Simulation summary

Calculations on the band of the C-H stretch of CH3 bonded to N (the higher in wavenumber of 2 such; 4 modes per cell) at the reacting site after the step Hf(NMe2)4 → Hf(NMe2)3* + NMe2* on uncovered (111) face of iridium (1.0 nm² cell) with r2SCAN+rVV10 (remark: the product may have lower forms) yield a mean length of the stretching bonds of 1.099 Å and a Cartesian force constant between the bond's two atoms (along the bond) of 27.9 eV/Å². With rev-vdW-DF2, we obtain for the reaction HCOOH* → COOH* + H* on Ru(0001) precovered with 1.3 COD per nm² (1.59 nm² cell, cod: 1,5-cyclooctadiene) (remark: this method missed its lab check on clean surfaces' barriers; the clean surface's cell may differ in width) an energy of the transition state less that on the clean surface, both relative to the gas of 0.12 eV. With RPBE//rev-vdW-DF2, we obtain for atomic Ni adsorbed on Si-terminated NiSi2(111) precovered with 15.6 Ni per nm² (1.15 nm² cell) (remark: the same calculation in rev-vdW-DF2 missed its lab check on clean surfaces) a formation energy (against Ni(s)) of 0.56 eV and a change in adsorption energy from the clean surface (positive if weaker) of 0.97 eV. With optB88-vdW on rev-vdW-DF2 geometries, we obtain for an ordered monolayer of the phosphonic acid C11H25O3P (R-PO(OH)2 → RPO3H* + H*, R = undecyl, H* on a surface anion) on bare (10-10)-oriented AlN surface (4.32 molecules per nm², 2 per cell) (remark: not checked against measurements; protons moved, so the layer isn't quite the equation's product; the molecules pull a cation off the surface, and may etch it) a reaction energy per molecule (from the uncoated surface and the gas, negative if favourable) of -7.00 eV. With rev-vdW-DF2, we obtain for 1,3-cyclohexadiene on C6H6-precovered Mo(110), 1.7 C6H6 per nm² (1.75 nm² cell, chd: 1,3-cyclohexadiene) (remark: this method missed its lab check on clean surfaces; the clean surface's cell may differ in width) a change in adsorption energy from the clean surface (positive if weaker) of 0.18 eV. With DFT-r2SCAN, we obtain for Cl_O–Sr_Zr in monoclinic zirconium dioxide in P21/c (charge +3, at a 3-fold site of O, C1 symmetry, atom: the defect's Cl, with 4 O, 3 Zr and 1 Sr as neighbours) an on-site force constant (stiffest axis, with all other atoms held) of 27.7 eV/Å², an on-site force constant (middle axis, with all other atoms held) of 19.4 eV/Å² and an on-site force constant (softest axis, with all other atoms held) of 16.4 eV/Å². Calculations on S on O's site next to Sn on Hf's site in monoclinic HfO2 in P21/c (charge -1, spin 1/2, on the O site with 3 Hf at a mean 2.08 Å, about C1 symmetry, nucleus: O with 3 Hf at 2.07 to 2.12 Å, 5.01 Å from the atom with the most spin) with DD-PBE0 on HSE06 geometries (remark: this charge is never the stable one; the sign means little, as η is near 1) yield a quadrupole coupling eQVzz/h of ¹⁷O of 1.29 MHz. With DFT-r2SCAN, we obtain for a Sc_C center in 4H-silicon carbide (4H polytype, hexagonal (h) C site, charge +3, 2 unpaired electrons, Sc relaxed off the site, like an interstitial beside a vacancy) an on-site force constant of Sc (softest direction) of 15.8 eV/Å², an on-site force constant of Sc (intermediate direction) of 25.0 eV/Å² and an on-site force constant of Sc (stiffest direction) of 28.0 eV/Å². With r2SCAN on r2SCAN+rVV10 geometries, we obtain for intact adsorbed HBr on uncovered (110) face of tungsten (coverage 0.88 per nm²) (remark: at best metastable, as a reacted form is lower) a work function with the adsorbate of 4.34 eV. With r2SCAN molecular dynamics, we obtain for the recoil ejection of Al from the surface of (110) surface of aluminum, initially bare, with 8.9 oxygen atoms added per square nanometer (kick along the outward normal to the Al atom, which has 2 Al-Al and 4 Al-O bonds to the surface and lies 0.49 Å below the highest atom, 0.90 nm² cell at 0 K, one trajectory after a recoil of 15.51 eV) a greatest force pulling the Al back of 5.08 eV/Å, a rise of the Al at the greatest force of 1.61 Å, an angle of its flight from the normal (as the Al comes clear) of 11 degrees, a kinetic energy of its lateral motion (as the Al comes clear) of 0.07 eV, a kinetic energy of the slab (as the Al comes clear) of 2.94 eV and a largest displacement in the slab (as the Al comes clear) of 1.37 Å. With PBEsol on rescaled r2SCAN geometries, we obtain for a freestanding 1.28-nm-diameter nanowire oriented along the [100] direction of TiAl (titanium aluminide) in P4/mmm (indices of the four-atom cell, 32 atoms per repeat, as Al16Ti16, 300 K, current along the wire) (remark: not checked against measurements) a ballistic conductance (Fermi level shifted by -0.2 eV) of 7.20 G₀, a ballistic conductance (Fermi level shifted by -0.1 eV) of 5.17 G₀, a ballistic conductance (Fermi level shifted by +0.1 eV) of 5.72 G₀ and a ballistic conductance (Fermi level shifted by +0.2 eV) of 6.38 G₀. With DFT-r2SCAN, we obtain for an N vacancy with added 2 H near the interface of Si3N4 on Si(001) (2.1 Å into the amorphous Si3N4 from interface 1) (remark: one site in one model; the defect moves or rebonds away from this site; includes a wider rearrangement of the stack; not checked against measurements) a binding energy (positive if bound) relative to 2 free H atoms (Fermi level at the VBM of Si) of 5.16 eV, a binding energy (positive if bound) relative to 2 free H atoms (Fermi level at mid-gap of Si) of 5.92 eV and a binding energy (positive if bound) relative to 2 free H atoms (Fermi level at the CBM of Si) of 6.68 eV. With RPBE//r2SCAN+rVV10, we obtain for the etch step (*N)2Si(OH)2 + H2O(g) + H2O(g) → (*N)Si(OH)3 + *NH + H2O(g) (H2O breaking the Si-N back bond, with a second H2O as the proton's relay; once the site has reacted with 1 H2O; the site also has a dative bond to *NH2) on β-Si3N4(0001) with 6.0 OH and 6.0 NH per nm² (1.50 nm² cell) (remark: not checked against measurements; includes the relief of any strain from the step before; the surface is metastable, as it has a lower form) a reaction energy (from the separated reactants to the separated products) of 0.81 eV and a reaction energy (from the separated reactants to the adsorbed products, before desorption) of 0.72 eV. With LAK on r2SCAN geometries, we obtain for an O atom (bonded to 2 Ga and 1 Zn at 1.86 to 1.97 Å) in amorphous oxide of Ga and Zn in the atomic ratio 1:1 (defect-free, quenched sample 6) (remark: such values missed their lab check; a learned potential made the glass) a quadrupole coupling C_Q of ¹⁷O of 4.82 MHz. Calculations on interstitial Cl diffusion in WN (tungsten mononitride) in Pm-3m (at rest Cl takes a site of N and pushes that atom out, at the highest saddle for diffusion in three dimensions, Cl next to 3 N and 2 W) with DFT-r2SCAN yield a Bader charge of Cl of -0.27 e and a Bader volume of Cl of 11.6 Å³. With DFT-HSE06, we obtain for a Ca_Ga center in GaN (gallium(III) nitride) (charge +1, spin 1, about Cs symmetry, nucleus: N with 3 Ga at 1.96 to 1.98 Å and 1 Ca at 2.26 Å, with the most spin, mean of 2 alike) a principal ¹⁴N hyperfine value (smallest in size) of -4.19 MHz, a principal ¹⁴N hyperfine value (middle in size) of -4.21 MHz, a principal ¹⁴N hyperfine value (largest in size) of 48.5 MHz and a core-polarization part of the isotropic ¹⁴N hyperfine coupling of -17.9 MHz.